Calculated properties

Task: estimate the optB88-vdW//rev-vdW-DF2 result for the reaction MoCp(CO)2* → MoCp(CO)* + CO* on Mo(110) (remark: the same calculation in rev-vdW-DF2 missed its lab check).
Answer: activation energy from the adsorbed reactant 0.90 eV

Task: estimate the rev-vdW-DF2 result for the reaction CpH* → (Cp)* + H* on Co/Si-terminated CoSi2(110) (remark: this method missed its lab check).
Answer: activation energy from the adsorbed reactant 0.86 eV and ETS relative to the gas-phase reactant -0.72 eV

Q: What does r2SCAN+rVV10//rev-vdW-DF2 give for NH(a) → H(a) + N(a) on the Ru(0001) surface with a preadsorbed NH layer of areal density 9.8 nm⁻² (1.02 nm² cell) (remark: the same calculation in rev-vdW-DF2 missed its lab check on clean surfaces' barriers; the layer rearranges into a higher form than its reference, and a lower one may exist)?
A: The activation energy from the adsorbed reactant is 1.22 eV, the reverse activation energy relative to the separately adsorbed products is 0.85 eV and the coverage-induced shift of the transition-state energy from its clean-surface value, both relative to the gas phase is 1.19 eV.

Q: What does rev-vdW-DF2 give for HCHO(a) → HCO(a) + H(a) on the Ni(111) facet (remark: this method missed its lab check)?
A: The activation energy from the adsorbed reactant is 0.33 eV and the ETS relative to the gas-phase reactant is -0.69 eV.

Task: estimate the optB88-vdW//rev-vdW-DF2 result for the reaction Ti(CH3)Cl* → Ti(CH3)* + Cl* on Al-terminated Al3Ti(110) (remark: the same calculation in rev-vdW-DF2 missed its lab check; the program warned about an electronic state).
Answer: activation energy from the adsorbed reactant 1.12 eV

Task: estimate the optB88-vdW//rev-vdW-DF2 result for the reaction cyclo[CH(SiH2)CHCHCHCH]* → (Cp)* + SiH2* on Sc/Si-terminated ScSi(010) (axes c < a < b) (remark: the same calculation in rev-vdW-DF2 missed its lab check; the program warned about an electronic state).
Answer: activation energy from the adsorbed reactant 0.28 eV

Task: estimate the r2SCAN+rVV10//rev-vdW-DF2 result for CH3O* -> HCHO* + H* on IrSi(011) with Si termination, in the b < a < c setting (remark: the same calculation in rev-vdW-DF2 missed its lab check).
Answer: activation energy from the adsorbed reactant 1.17 eV

Task: estimate the optB88-vdW//rev-vdW-DF2 result for the reaction Al(C2H5)F2* → AlF2* + C2H5* on Al-terminated RuAl(100) (remark: the same calculation in rev-vdW-DF2 missed its lab check).
Answer: activation energy from the adsorbed reactant 1.32 eV and ETS relative to the gas-phase reactant -1.26 eV

Q: What does optB88-vdW//rev-vdW-DF2 give for the reaction Co(iPr-dad)2* → Co(CH3CH(CH3)NCHCNCH(CH3)CH3)(iPr-dad)* + H* on Co/Si-terminated CoSi(100) (iPr-dad: 1,4-diisopropyl-1,4-diazabutadiene) (remark: the same calculation in rev-vdW-DF2 missed its lab check; an adsorbed state has a lower form, perhaps behind a barrier)?
A: The activation energy from the adsorbed reactant is 0.85 eV.

Q: What does optB88-vdW//rev-vdW-DF2 give for the reaction Rh(cod)(Cp)* → Rh(cyclo[CH2CH2CHCHCH2CHCHCH])(Cp)* + H* on Rh(111) precovered with 10.2 H per nm² (1.57 nm² cell, cod: 1,5-cyclooctadiene) (remark: the same calculation in rev-vdW-DF2 missed its lab check on clean surfaces' barriers)?
A: The activation energy from the adsorbed reactant is 0.70 eV and the coverage-induced shift of the transition-state energy from its clean-surface value, both relative to the gas phase is 0.10 eV.

Task: estimate the r2SCAN+rVV10//rev-vdW-DF2 result for the reaction CH3CHCH2* → CH3CHCH* + H* on Si-terminated tetragonal MoSi2(112) (remark: the same calculation in rev-vdW-DF2 missed its lab check; the surface itself rearranges).
Answer: activation energy from the adsorbed reactant 1.28 eV and ETS relative to the gas-phase reactant -0.17 eV

Q: What does rev-vdW-DF2 give for the reaction Ir(acac)(CO)2* → Ir(CH3C(O)CC(CH3)O)(CO)2* + H* on Ir(111) (acac: acetylacetonate) (remark: this method missed its lab check)?
A: The activation energy from the adsorbed reactant is 1.02 eV and the ETS relative to the gas-phase reactant is -1.97 eV.

Q: What does rev-vdW-DF2 give for scission of surface-bound N2 to 2 surface-bound N atoms on the Al/Ni termination of NiAl(110) (remark: this method missed its lab check)?
A: The activation energy from the adsorbed reactant is 1.91 eV and the ETS relative to the gas-phase reactant is 1.75 eV.

Q: What does RPBE//rev-vdW-DF2 give for the reaction TaH(Cp)* → Ta(Cp)* + H* on Si-terminated TaSi2(10-12)?
A: The activation energy from the adsorbed reactant is 0.55 eV.

Q: What does RPBE//rev-vdW-DF2 give for SiH3SiHSiH3* → SiH3SiH* + SiH3* on Si-terminated PtSi(011) (b < a < c) (remark: an earlier saddle may be higher)?
A: The activation energy from the adsorbed reactant is 0.98 eV.

Q: What does rev-vdW-DF2 give for the reaction Mo(NH3)(Cp)* → Mo(Cp)* + NH3* on Mo/N-terminated β-Mo2N(001) (remark: this method missed its lab check)?
A: The activation energy from the adsorbed reactant is 0.09 eV.

Q: What does optB88-vdW//rev-vdW-DF2 give for the cleavage of adsorbed TiHNCl into adsorbed TiHCl and one N adatom on the (N,Ti)-terminated (100) face of TiN (remark: the same calculation in rev-vdW-DF2 missed its lab check)?
A: The activation energy from the adsorbed reactant is 3.07 eV.

Task: estimate the r2SCAN+rVV10//rev-vdW-DF2 result for the reaction SiH(CH3)2* → Si(CH3)2* + H* on Cu(111) (remark: the same calculation in rev-vdW-DF2 missed its lab check).
Answer: activation energy from the adsorbed reactant 0.33 eV

Task: estimate the RPBE//rev-vdW-DF2 result for SiClCH2CHCH2 dissociation into CH2CHCH2 and SiCl on the Ni-terminated (100) surface of δ-Ni2Si (lattice axes b < a < c) (remark: the surface itself rearranges).
Answer: activation energy from the adsorbed reactant 0.63 eV